Calculated properties

crystal & system & functional & remark & result \\
\hline
a-HfO₂ (6.7 OH/nm²) & reaction [C3H7O]* + Hf(NMe2)4 → NMe2* + [C3H7O]Hf(NMe2)3 (Hf(NMe2)4 = tetrakis(dimethylamido)hafnium) at a full inhibitor layer of isopropanol (bound by iPrOH + OH* → C3H7O* + H2O; 5.0 per nm²), less one molecule per cell,, 1.19 nm² cell & r²SCAN+rVV10 & an unconfirmed saddle; one patch of a glass that a learned potential made & Bader charge of the reacting O atom at the transition state -1.24 e; Bader charge of the reacting N atom at the transition state -1.25 e \\
a-SiO₂ (4.1 OH/nm²) & reaction O-H* + NiCp2 → O-Ni(C5H5)* + CpH (NiCp2 = bis(cyclopentadienyl)nickel) at a full inhibitor layer of (dimethylamino)trimethylsilane (bound by SiMe3(NMe2) + H* → SiC3H9* + C2H7N; 2.8 per nm²), less one molecule per cell,, 1.45 nm² cell & r²SCAN+rVV10 & one patch of a glass that a learned potential made; the slab has a lower form & Bader charge of the reacting O atom at the transition state -1.47 e; Bader charge of the reacting H atom at the transition state 0.40 e; Bader charge of the reacting Ni atom at the transition state 0.94 e; Bader charge of the reacting C atom at the transition state -0.19 e \\
a-Al₂O₃ (7.2 OH/nm²) & reaction O-H* + InCp → O-In* + CpH (InCp = (cyclopentadienyl)indium) at a full inhibitor layer of aniline (bound by aniline + OH* → C6H6N* + H2O; 4.5 per nm²), less one molecule per cell,, 1.11 nm² cell & r²SCAN+rVV10 & one patch of a glass that a learned potential made; the slab has a lower form & Bader charge of the reacting O atom at the transition state -1.58 e; Bader charge of the reacting H atom at the transition state 0.48 e; Bader charge of the reacting In atom at the transition state 0.73 e; Bader charge of the reacting C atom at the transition state -0.24 e \\